| crystal | space group | theory | V/N [Å³/atom] |
|---|---|---|---|
| TlBiSb | P-6m2 | r2SCAN | 31 |
| BiSb | P4/mmm | vdW-DF-cx | 31 |
| CsCl2F7 | C2/m | HSE06 | 24 |
| anti-K2NiF4-type Sr4Sb2O | - | r2SCAN | 31 |